Simulation summary

reaction RuO(cymene)* → RuO* + cymene* on Ru(10-15), cymene: p-cymene | harmonic transition-state theory on rev-vdW-DF2 (remark: this method missed its lab check on barriers; a bond is so stretched that an adsorbate may be little more than its pieces; the path may not begin at the reactant's pose) | decadic logarithm of the forward rate coefficient in s⁻¹ at 200 °C 10.5 | decadic logarithm of the forward rate coefficient in s⁻¹ at 300 °C 11.0 | decadic logarithm of the forward rate coefficient in s⁻¹ at 400 °C 11.3